| Formula | Symmetry | System | Functional | Remark | Result |
|---|---|---|---|---|---|
| TaPd | P4/nmm, tetragonal | +1.5% equibiaxial strain in (001) | r2SCAN | without LO-TO splitting | highest-frequency Γ mode without LO–TO splitting 189 cm-1 |
| Ba2CoGa | R3m, rhombohedral | -0.5% strain applied along the [11-20] axis | r2SCAN | - | density of states within about 0.2 eV of the Fermi energy 1.192 states/eV per atom; E_strain 0.024 meV/atom; uniaxial stress (+ tensile, − compressive) -0.059 GPa |
| MgZr2Rh | P4mm, tetragonal | +0.5% strain applied along the [110] axis | optB88-vdW | - | calculated band-gap energy 0.00 eV |
| VNb2W3 | P4/mmm, tetragonal | - | r2SCAN | - | cell parameter a 3.180 Å; c 9.512 Å; ρ 13.61 g/cm³; average nearest-neighbor distance 2.737 Å |
| Al6Si5 | R-3c, rhombohedral | -0.8% equibiaxial strain in (0001) | HSE06 | - | out-of-plane strain ε⊥ for the (0001) orientation 0.411 % |
| HfSnS4 | Cmmm | - | r2SCAN | - | ρ 5.158 g/cm³; average nearest-neighbor distance 2.506 Å; cell parameter a 8.496 Å; length of lattice vector b 8.621 Å; c 3.740 Å; average of the 3 shortest interatomic distances from the S site 2.541 Å |
| Cs3KAu4 | Pm-3m | - | r2SCAN-L | - | electron band mass 0.39 m_0 |
| La3NOSeS | Cm | - | HSE06 | - | calculated band-gap energy 2.83 eV |
| Mg2CdZnTe4 | Amm2, orthorhombic | - | LDA | - | hole effective mass (harmonic mean over directions) 0.328 m_0 |
| Ta2Nb3N5 | P-6m2, hexagonal | - | r2SCAN | - | density of states within about 0.2 eV of the Fermi energy 0.047 states/eV per atom |
| TiNbAl | P63/mmc, hexagonal | shear strain of +2.4% between the [11-20] and [1-100] directions | MACE-MPA-0 (machine-learned potential) | - | E_strain 2.199 meV/atom; shear stress τ 1.746 GPa |
| strontium hexafluorogermanate (SrGeF6) | Fm-3m, cubic | -2.4% equibiaxial strain in (111) | r2SCAN+SOC | - | E_strain 2.317 meV/atom; average in-plane stress (σxx + σyy)/2 (tensile > 0) -0.830 GPa |
| Ni5Tl | Cmmm, orthorhombic | - | PBEsol+DMFT | - | largest lasting magnetic moment of any d shell in the paramagnetic regime 0.261 μ_B; largest unscreened (instantaneous) d-shell local moment 1.023 μ_B; effective mass enhancement 2.125 |
| In3GaP3As | Amm2, orthorhombic | - | r2SCAN | - | lowest optical-branch frequency at the BZ center (negative for an imaginary mode) 54.65 cm-1; direction-averaged lattice contribution to the thermal conductivity at 300 K 30.26 W/m·K; average lattice thermal conductivity of the isotopically pure crystal at 300 K 30.48 W/m·K |
| ZrFeRhGa | F-43m, cubic | +1.5% equibiaxial strain in (001) | HSEsol | - | E_strain 7.391 meV/atom; average in-plane stress (σxx + σyy)/2 (tensile > 0) 5.506 GPa |
| LaAuCu2 | R3m | - | SevenNet-0 (machine-learned potential) | - | incompressibility 83 GPa |
| SnGeSTe | Pm, monoclinic | - | PBEsol | - | enthalpy of formation -0.19 eV atom⁻¹ |
| KMgAgTe2 | I-4m2, tetragonal | - | TASK | - | electron band mass 0.26 m_0 |
| SrCa2Se3 | P-3m1, trigonal | - | r2SCAN | - | Debye temperature derived from elastic moduli 313.7 K |
| Rb2CsNbS4 | I-42m | - | SevenNet-0 (machine-learned potential) | doubtful: it relaxed to a cell whose proportions differ from the given one's by over 8% | enthalpy of formation -1.20 eV atom⁻¹ |
| NiAuIn | Imma | - | rVV10 | doubtful: it includes the strain energy of another functional's geometry | enthalpy of formation -0.08 eV atom⁻¹ |
| nickel monoaluminide (NiAl) | P6/mmm, hexagonal | - | r2SCAN | - | density of states within about 0.2 eV of the Fermi energy 0.351 states/eV per atom |
| Hg4STe3 | Cm, monoclinic | fixed Cd4STe3 cell | PET-OMat-S (machine-learned potential) | - | lowest optical-branch frequency at the BZ center (negative for an imaginary mode) 14.92 cm-1 |
| Co7Ge | Fm-3m | - | LDA | doubtful | volume 10.0 Å3/atom |